First-principles data

With r2SCAN meta-GGA, we obtain for tetragonal C3 Hf1 N3 Ti5 (P4mm) a volume per atom of 10.2 A^3/atom.